Calculated properties

Mg₂SiGeAs₄ (space group I4̄); PET-OMAD-S (machine-learned potential); formation energy from the elements: -0.3 eV atom⁻¹
Be4SO3 (space group Amm2), +1% biaxial strain in the (001) plane; r2SCAN+D3(BJ); min. optical phonon freq. at Γ (imag. as negative): 142.3 cm^-1; average ε_∞: 3.643; directionally averaged long-wavelength refractive index: 1.909